rhodium (111) surface, bare before adsorption, with 4.0 × 10¹⁴ N atoms/cm² adsorbed, reaction N(g) → N(surface), 0.75 nm² cell by RPBE//r²SCAN+rVV10 (remark: r2SCAN+rVV10 missed its lab check; its electronic state is in doubt; r2SCAN+rVV10's magnetism here may be an artefact) => mean energy change of the reaction on going from zero to this coverage -5.00 eV
12.8 Cl atoms nm⁻² on initially bare CoSi₂(111) ending in a Si-Co-Si trilayer, reaction 1/2 Cl2(g) → Cl(surface), 1.10 nm² cell by r²SCAN+rVV10 (remark: not checked against measurements; a rebuilt layer, which a real surface needn't reach) => mean energy change of the reaction on going from zero to this coverage -1.89 eV, mean energy change of the reaction on going from 8.2 nm⁻² to this coverage -1.03 eV
initially adsorbate-free β-Si₃N₄(0001) surface in a rearranged configuration, with N atoms replaced at an areal density of 1.3 nm⁻², each by 3 Br, reaction N(surface) + 3/2 Br2(g) → 3 Br(surface) + 1/2 N2(g), 1.50 nm² cell by RPBE//r²SCAN+rVV10 (remark: not checked against measurements; a rebuilt layer, which a real surface needn't reach; its edge-sharing tetrahedra may be unusually reactive) => mean energy change of the reaction on going from zero to this coverage -6.25 eV
initially bare ZrN(100), after adsorbing 9.5 O per nm², reaction O(g) → O(surface), 0.84 nm² cell by rev-vdW-DF2//r²SCAN+rVV10 (remark: not checked against measurements; a rebuilt layer, which a real surface needn't reach; the slab may be too thin) => mean energy change of the reaction on going from zero to this coverage -6.93 eV
clean Si₀.₅Ge₀.₅(100)-p(2×2) with asymmetric dimers after uptake of 16.3 F/nm², reaction 1/2 F2(g) → F(surface), 1.23 nm² cell by HSE06//r²SCAN+rVV10 (remark: r2SCAN+rVV10 missed its lab check on metals; a rebuilt layer, which a real surface needn't reach; one random arrangement of the alloy) => mean energy change of the reaction on going from 13.1 nm⁻² to this coverage -3.72 eV
GaN(101̄0) with Ga–F and N–H capping, one per top atom, after 2.0 N per nm² have each given way to 3 F, reaction N(surface) + 3/2 F2(g) → 3 F(surface) + 1/2 N2(g), 0.99 nm² cell by r²SCAN+rVV10 (remark: not checked against measurements; a rebuilt layer, which a real surface needn't reach) => mean energy change of the reaction on going from zero to this coverage -9.03 eV
H-passivated Ge(111) (one H per top Ge atom) in which 2.4 H/nm² have been swapped for Br, reaction H(surface) + 1/2 Br2(g) → Br(surface) + 1/2 H2(g), 1.25 nm² cell by HSE06//r²SCAN+rVV10 (remark: r2SCAN+rVV10 missed its lab check on metals) => mean energy change of the reaction on going from zero to this coverage -1.24 eV
initially bare 4H-SiC(11-20), after adsorbing 0.9 O per nm², reaction H2O(g) → O(surface) + H2(g), 1.07 nm² cell by RPBE//r²SCAN+rVV10 (remark: r2SCAN+rVV10 missed its lab check on metals; a rebuilt layer, which a real surface needn't reach; this coverage is unstable against its neighbours, or a lower structure was missed) => mean energy change of the reaction on going from zero to this coverage -0.17 eV
initially bare rutile TiO₂(110) surface at HBr coverage of 5.2 nm⁻², reaction HBr(g) → HBr(surface, split or whole), 1.15 nm² cell by rev-vdW-DF2//r²SCAN+rVV10 (remark: not checked against measurements; a rebuilt layer, which a real surface needn't reach; sensitive to the slab's thickness) => mean energy change of the reaction on going from zero to this coverage -0.97 eV, mean energy change of the reaction on going from 3.5 nm⁻² to this coverage -0.56 eV
initially clean GaAs(110) after adsorption of 4.4 F atoms per nm², reaction F(g) → F(surface), 1.35 nm² cell by r²SCAN+rVV10 (remark: this method missed its lab check on metals; a rebuilt layer, which a real surface needn't reach) => mean energy change of the reaction on going from zero to this coverage -4.39 eV
initially bare Si(100), with buckled dimers (p(2×2)), after adsorbing 5.1 I per nm², reaction I(g) → I(surface), 1.18 nm² cell by rev-vdW-DF2//r²SCAN+rVV10 (remark: r2SCAN+rVV10 missed its lab check on metals) => mean energy change of the reaction on going from zero to this coverage -2.93 eV
diamond (100) surface, initially bare with (2×1) symmetric dimers, with 11.9 × 10¹⁴ Cl atoms/cm² adsorbed, reaction HCl(g) → Cl(surface) + 1/2 H2(g), 1.01 nm² cell by r²SCAN+rVV10 (remark: this method missed its lab check on metals; r2SCAN+rVV10's magnetism here may be an artefact) => mean energy change of the reaction on going from zero to this coverage -0.52 eV
hydroxylated tetragonal SrTiO₃(001) (SrO termination, reconstructed) with Sr-Sr bridging OH and lattice OH, after replacing 0.8 OH per nm² with F, reaction OH(surface) + 1/2 F2(g) → F(surface) + 1/2 O2(g) + 1/2 H2(g), 1.21 nm² cell by HSE06//r²SCAN+rVV10 (remark: not checked against measurements) => mean energy change of the reaction on going from zero to this coverage -1.10 eV
tantalum (110) surface, bare before adsorption, with 26.1 × 10¹⁴ O atoms/cm² adsorbed, reaction O(g) → O(surface), 0.92 nm² cell by rev-vdW-DF2//r²SCAN+rVV10 (remark: r2SCAN+rVV10 missed its lab check; a rebuilt layer, which a real surface needn't reach) => mean energy change of the reaction on going from zero to this coverage -7.47 eV